Simulation summary

SCAN+rVV10 predicts that the (100) surface plane of tetragonal CoNiCu (space group P4/nmm, No. 129) (6.2 Å thick film) has a workfunction of 4.58 eV. DFT-PBEsol gives orthorhombic Mn<sub>6</sub>WFe (space group Amm2, No. 38) (remark: doubtful) an a-axis length of 3.884 Å, a unit-cell parameter b of 5.982 Å, a cell length c of 7.816 Å, a mass per unit volume of 10.41 g cm⁻³, a mean NN distance of 2.412 Å and a mean nearest-neighbour (NN) distance of iron for a coordination number of 14 of 2.622 Å. hybrid DFT (HSE06) gives orthorhombic La<sub>8</sub>N<sub>2</sub>P<sub>4</sub>BiSb (space group Amm2, No. 38) a mean density of states in a window of roughly ±0.4 eV centred on E<sub>F</sub> of 0.122 states/eV per atom. DFT-PBEsol predicts that a (110)-oriented film of Mg<sub>4</sub>Ag<sub>5</sub>Zn (thickness ~9 Å, Al replacing the outermost Mg atoms) has a workfunction of 4.57 eV. hybrid DFT (HSE06) predicts that the (100) surface plane of orthorhombic CaVO<sub>3</sub> (8.0 Å thick film) (remark: doubtful: it includes the strain energy of another functional's geometry) has an E<sub>surf</sub> of 0.22 J/m^2. hybrid DFT (HSE06) gives a neutral Sn antisite on the Ge site (site 1 of 2) in orthorhombic HfSnGe<sub>2</sub>O<sub>8</sub> (space group Imm2, No. 44) (36-site supercell) a theoretical widest DOS gap near the Fermi level E<sub>F</sub> of 3.679 eV and a theoretical gap between the highest occupied and lowest unoccupied levels of 3.679 eV. DFT-PBEsol gives rhombohedral SrNiH<sub>6</sub> (space group R-3m, No. 166) an average electron effective mass of 0.40 mₑ. DFT-PBEsol predicts that the (100) surface plane of zircon-type YbVO<sub>4</sub> (7.0 Å thick film) (remark: 4f moments left out) has a magnetic moment per atom of 0.00 μB/atom. hybrid DFT (HSE06) predicts that a neutral Zr vacancy in hexagonal Zr<sub>2</sub>PtGa<sub>3</sub> (space group P6<sub>3</sub>/mmc, No. 194) (36-atom cell, chemical potentials of the pure elements) (remark: doubtful: it includes the strain energy of another functional's geometry) has an energy of formation of 2.10 eV. DFT (r2SCAN) gives cubic Mg<sub>4</sub>Pt<sub>4</sub>Zn<sub>3</sub>In (space group P-43m, No. 215) a mass per unit volume of 8.599 g cm⁻³, a mean NN distance of 2.633 Å, an a-axis length of 6.123 Å, a mean nearest-neighbour (NN) distance of indium for a coordination number of 4 of 2.707 Å and a mean nearest-neighbour (NN) distance of zinc for a coordination number of 4 of 2.633 Å. MS1 gives BaGdO2 (space group R-3m) (remark: doubtful: it includes the strain energy of another functional's geometry) a formation energy of -2.80 eV/atom. DFT-PBEsol gives substitutional Zn on the Cd site in tetragonal BaPt<sub>2</sub>Cd<sub>4</sub> (space group P4<sub>2</sub>/mnm, No. 136) (site fraction 1/16) a substitutional energy of -0.02 eV. optB86b-vdW gives the (100) surface plane of tetragonal HfGeO<sub>4</sub> (space group I4<sub>1</sub>/amd, No. 141) (10.0 Å thick film) an ionization potential of 7.41 eV. hybrid DFT (HSE06) predicts that Te substituting for Bi in RbInBiH (space group R3m) (1 in 8) (remark: doubtful) has a total spin moment per cell of 0.000 Bohr magnetons and a maximum site-projected spin moment of 0.000 Bohr magnetons. HSE03 predicts that orthorhombic La<sub>2</sub>NiGaSi<sub>2</sub> (space group Imm2, No. 44) has a mean density of states in a window of roughly ±0.2 eV centred on E<sub>F</sub> of 0.432 states/eV per atom. DFT (r2SCAN) gives Ag substituting for Ir in TiIrAu (space group C2/m) (1 in 12) an a-axis length of 9.563 Å, a unit-cell parameter b of 3.021 Å, a cell length c of 7.139 Å, an average distance from the dopant site to its 12 nearest neighbors of 2.857 Å and a relative change in mean atomic volume of 0.718 %. DFT (r2SCAN) predicts that substitutional Mg on the Na site in juangodoyite Na<sub>2</sub>CuC<sub>2</sub>O<sub>6</sub> (site fraction 1/8) has a total spin moment per cell of 3 Bohr magnetons and a maximum site-projected spin moment of 0.573 Bohr magnetons. SG4 gives cubic Cd<sub>15</sub>BiSe<sub>16</sub> (space group I-43m, No. 217) a theoretical widest DOS gap near the Fermi level E<sub>F</sub> of 0.877 eV and a theoretical gap between the highest occupied and lowest unoccupied levels of 0.000 eV. hybrid DFT (HSE06) gives a (110)-oriented film of MnCo<sub>2</sub>Al (thickness ~10 Å, Zn replacing the outermost Al atoms) (remark: doubtful) a workfunction of 4.69 eV. SevenNet-0 (machine-learned potential) gives W2Fe3P (space group P63/mmc) a cell volume per atom of 12.1 Å^3/atom. r2SCAN+rVV10 gives the (100) surface plane of orthorhombic Sc<sub>3</sub>NiC<sub>4</sub> (space group Immm, No. 71) (5.1 Å thick film) a workfunction of 3.91 eV. rev-vdW-DF2 gives trigonal HfTi<sub>2</sub>C<sub>2</sub>N (space group P3m1, No. 156) (remark: doubtful: it includes the strain energy of another functional's geometry) a formation energy of -1.38 eV/atom. AK13 predicts that substitutional Ta on the Cd site in orthorhombic Cu<sub>2</sub>CdSiSe<sub>4</sub> (space group Pmn2<sub>1</sub>, No. 31) (site fraction 1/4) has a total spin moment per cell of 1 Bohr magnetons and a maximum site-projected spin moment of 0.885 Bohr magnetons. DFT (r2SCAN) predicts that tetragonal UOS (space group P4/nmm, No. 129) has a maximum site-projected spin moment of 1.981 Bohr magnetons. When it is measured, the ordered moment is 2 μB (PbFCl type, for U). GAM gives tetragonal RhCo<sub>8</sub> (space group I4/mmm, No. 139) a mean density of states in a window of roughly ±0.4 eV centred on E<sub>F</sub> of 1.066 states/eV per atom, a spin polarisation in the vicinity of the Fermi level of -74.18 % and a maximum site-projected spin moment of 1.826 Bohr magnetons. PET-MAD-S 1.6 (machine-learned potential) predicts that the (11-20) surface plane of ilmenite-type ZnSiO<sub>3</sub> (space group R-3, No. 148) (9.5 Å thick film) has an E<sub>surf</sub> of 1.35 J/m^2. hybrid DFT (HSE06) gives hexagonal TaAl (space group P6<sub>3</sub>/mmc, No. 194) a mean density of states in a window of roughly ±0.4 eV centred on E<sub>F</sub> of 0.324 states/eV per atom. DFT-PBEsol predicts that Li2BaSrSb2 (space group P-3m1) has an average electron effective mass of 0.35 mₑ. rev-vdW-DF2 gives rhombohedral TiMo<sub>4</sub> (space group R-3m, No. 166) a mean density of states in a window of roughly ±0.2 eV centred on E<sub>F</sub> of 0.559 states/eV per atom. hybrid DFT (HSE06) gives substitutional Pb on the Sb site (5-fold site) in tetragonal Sr<sub>2</sub>MgIr<sub>4</sub>Sb<sub>3</sub> (space group P-4m2, No. 115) (site fraction 1/12) a mean density of states in a window of roughly ±0.4 eV centred on E<sub>F</sub> of 0.387 states/eV per atom. DFT (r2SCAN) predicts that tetragonal Ba<sub>4</sub>Si<sub>3</sub>GeN<sub>8</sub> (space group P-4, No. 81) (remark: doubtful: the cell and its end members may not have kept one structure) has a mixing energy relative to BaSiN<sub>2</sub> and BaGeN<sub>2</sub> in the I-42d structure of 12.18 meV atom⁻¹. DFT (r2SCAN) predicts that neutral H at an interstitial site in rhombohedral CsCdN<sub>3</sub>O<sub>6</sub> (space group R3, No. 146) (33-site supercell) has a total spin moment per cell of 1 Bohr magnetons and a maximum site-projected spin moment of 0.373 Bohr magnetons.